1. a-SiO2 in the dried state (surface concentration of free OH: 1.4/nm²) with Si sites that are strained and exposed, reaction Ru(EtCp)2 → RuC14H17* + H* (Ru(EtCp)2 = bis(ethylcyclopentadienyl)ruthenium) at a full inhibitor layer of butanethiol (bound by BuSH → C4H9S* + H*; 0.7 per nm²), 1.45 nm² cell: HSE06-D3(BJ)//r2SCAN+rVV10 (remark: not checked against measurements; from a constrained structure, not a true saddle; one patch of a glass that a learned potential made; the slab has a lower form) transition-state energy relative to the separated reactants 1.05 eV, barrier height measured from the adsorbed state 2.04 eV
2. clean (110) facet of Mo, reaction MoO2Cl2 → MoO2Cl* + Cl* at a full inhibitor layer of CF3C2H4SH (bound by CF3C2H4SH → C3H4SF3* + ½ H2; 5.9 per nm²), less one molecule per cell,, 1.54 nm² cell: optB88-vdW//r2SCAN+rVV10 (remark: not checked against measurements; the reference layer relaxed to a lower form; the top may be a constrained point on the way into the layer; the top of the way in, as none of the reaction's own was located) transition-state energy relative to the separated reactants 0.10 eV
3. bare TiN(100) slab, reaction [C4H11Si]* + Ru(tmm)(CO)3 → [C4H11Si]Ru(tmm)(CO)2* + CO (Ru(tmm)(CO)3 = tricarbonyl(trimethylenemethane)ruthenium) at a full inhibitor layer of butylsilane (bound by SiH3(nBu) → SiC4H11* + ½ H2; 5.6 per nm²), 1.78 nm² cell: rev-vdW-DF2//r2SCAN+rVV10 (remark: not checked against measurements; from a constrained structure, not a true saddle; other bonds change too) transition-state energy relative to the separated reactants 6.70 eV
4. clean (110) facet of W, reaction [C5H7O2]* + WF6 → F* + [C5H7O2]WF5* at a full inhibitor layer of acetylacetone (enol) (bound by Hacac → C5H7O2* + ½ H2; 2.7 per nm²), 1.48 nm² cell: r2SCAN+rVV10 (remark: not checked against measurements) transition-state energy relative to the separated reactants 0.62 eV, E(adsorbed products) − E(separated reactants) -0.16 eV
5. bare Ru(0001), reaction Ru(tmm)(CO)3 → C7H5O3Ru* + H* (by C-H scission; Ru(tmm)(CO)3 = tricarbonyl(trimethylenemethane)ruthenium) at a full inhibitor layer of 1,3-dimethylimidazol-2-ylidene (bound by IMe → C5H7N2* + ½ H2; 3.8 per nm²), less one molecule per cell,, 1.57 nm² cell: optB88-vdW//r2SCAN+rVV10 (remark: not checked against measurements; the top may be a constrained point on the way into the layer) transition-state energy relative to the separated reactants 0.04 eV, barrier height measured from the adsorbed state 1.01 eV
6. clean (111) facet of Cu, reaction [C6H6N]* + HfCp2Me2 → Me* + [C6H6N]Hf(C5H5)2Me (HfCp2Me2 = bis(cyclopentadienyl)dimethylhafnium) at a full inhibitor layer of aniline (bound by aniline → C6H6N* + ½ H2; 5.4 per nm²), less one molecule per cell,, 1.48 nm² cell: rev-vdW-DF2//r2SCAN+rVV10 (remark: not checked against measurements; a surface atom is drawn up, over an unknown barrier; an inhibitor lifts off the surface, over an unknown barrier; from a constrained structure, not a true saddle) transition-state energy relative to the separated reactants 1.00 eV, barrier height measured from the adsorbed state 1.51 eV
7. a-HfO2 (6.7 OH/nm²), reaction [CHO2]* + Hf(NMe2)4 → NMe2* + [CHO2]Hf(NMe2)3* (Hf(NMe2)4 = tetrakis(dimethylamido)hafnium) at a full inhibitor layer of HCOOH (bound by HCOOH + OH* → CHO2* + H2O; 6.7 per nm²), less one molecule per cell,, 1.19 nm² cell: ωB97M-V//r2SCAN+rVV10 (remark: not checked against measurements; from a constrained structure, not a true saddle; one patch of a glass that a learned potential made) transition-state energy relative to the separated reactants -1.56 eV
8. hydroxylated monoclinic ZrO2(-111), with 4.5 bridging OH per nm², reaction Zr(NMe2)4 → Zr(NMe2)3* + NMe2* (Zr(NMe2)4 = tetrakis(dimethylamido)zirconium) at a full inhibitor layer of aniline (bound by aniline + OH* → C6H6N* + H2O; 2.3 per nm²), less one molecule per cell,, 1.33 nm² cell: rev-vdW-DF2//r2SCAN+rVV10 (remark: not checked against measurements) transition-state energy relative to the separated reactants -1.22 eV, barrier height measured from the adsorbed state 0.37 eV, ΔETS, inhibited minus uninhibited surface, each at its best site -0.17 eV
9. amorphous Al2O3 with 7.2 OH per nm², reaction O-H* + MoO2Cl2 → O-MoO2Cl* + HCl at a full inhibitor layer of (dimethylamino)dimethyl(3,3,3-trifluoropropyl)silane (bound by SiMe2(C2H4CF3)(NMe2) + H* → SiC5H10F3* + C2H7N; 1.8 per nm²), less one molecule per cell,, 1.11 nm² cell: HSE06-D3(BJ)//r2SCAN+rVV10 (remark: not checked against measurements; one patch of a glass that a learned potential made; the slab has a lower form) transition-state energy relative to the separated reactants -0.73 eV, barrier height measured from the adsorbed state 0.88 eV, E(adsorbed products) − E(separated reactants) -1.03 eV, reaction energy from the separated reactants to the separated products -0.87 eV
10. Si(100)-(2×1), with one H on each dimer atom, carrying the product of Mo(cht)(CO)3 → Mo(cht)(CO)2* + CO, reaction Mo(cht)(CO)2* + H2 → MoH(CO)2(cht·H)* (and then MoC9H10O2 leaves to the gas), 1.18 nm² cell: ωB97M-V//r2SCAN+rVV10 (remark: not checked against measurements) transition-state energy relative to the separated reactants 1.30 eV, E(adsorbed products) − E(separated reactants) 0.36 eV, reaction energy from the separated reactants to the separated products 0.99 eV, product desorption energy 0.63 eV
11. bare TiC(100) slab, reaction Ru(tmm)(CO)3 → C7H5O3Ru* + H* (by C-H scission; Ru(tmm)(CO)3 = tricarbonyl(trimethylenemethane)ruthenium), 1.21 nm² cell: RPBE//r2SCAN+rVV10 (remark: r2SCAN+rVV10 missed its lab check on barriers) transition-state energy relative to the separated reactants 2.45 eV